Calculated properties

Calculations on LaBi3S6 (P2_1/m) with r2SCAN+rVV10 (remark: without LO-TO splitting) yield a highest optical phonon frequency at Γ of 301 cm^-1.
Calculations on Mo2Se3S (P-6m2) with r2SCAN with spin–orbit coupling (remark: The undoped crystal's own electrons and holes change the coefficient by 10 μV/K or more up to 10¹⁹ per cm³ at 600 K and up to 10¹⁹ at 900 K, and the second set's often at heavier doping and lower temperature too. Those values, of which some even have their sign reversed, hang on the gap, and on giving electrons and holes the same relaxation time. r2SCAN usually makes a gap too narrow) yield a σa/τ (undoped, 300 K) of 0.00080 ×10¹⁸ per Ω m s, a σa/τ (undoped, 600 K) of 0.11 ×10¹⁸ per Ω m s and a σa/τ (undoped, 900 K) of 0.71 ×10¹⁸ per Ω m s.